Simulation summary

monoclinic Li2FeGaO4 (P2/m, monoclinic)
functional: r2SCAN+U
largest atomic moment: 4.00 μB
magnetisation: 0.00 T
lead of parallel spins over the best other order: -8 meV per magnetic atom

Rb2CoS2 (Ibam)
functional: r2SCAN+rVV10
energy of formation: -1.04 eV per atom

monoclinic Yb2YF7 (C2/c, monoclinic)
functional: r2SCANh
calculated band gap: 1.93 eV

monoclinic RbKPb2S3 (Cc, monoclinic)
functional: HSE06
calculated least direct gap: 2.66 eV

monoclinic Sc3MnSi3 (C2/m, monoclinic)
functional: PBE
volume: 17.2 Å³ per atom

monoclinic Cr2Ta4O13 (C2/m, monoclinic), transition: Néel
functional: r2SCAN+U fit to orders
mean-field Néel temperature by the fit to orders: 68 K
Curie-Weiss temperature by the fit to orders: 68 K
magnon bandwidth by the fit to orders: 21 meV

orthorhombic CsRbS3 (Cmc21, orthorhombic)
functional: r2SCAN+rVV10
density: 3.34 g/cm³
energy above competing phases: -8 meV/atom
cohesive energy: 3.17 eV/atom

trigonal SnAs2 (P-3m1, trigonal)
functional: r²SCAN
volume: 22.5 Å³ per atom